When the band of the bend of OH bonded to Si (mixed with the motion of the slab's own bonds; one mode per cell) at the reacting site before the step O-HfCl3* + H → O-HfCl2* + HCl (earlier: HfCl4 binds at O-H and loses Cl as HCl) on α-cristobalite SiO2(101) slab bearing 4.9 single silanols (≡Si-OH) per square nanometer of surface (cell area 1.6 nm²) is calculated with DFT (PBEsol) (remark: such values missed their lab check in r2SCAN+rVV10; less sure, as it couples to atoms that were held), the harmonic wavenumber is 837 cm-1.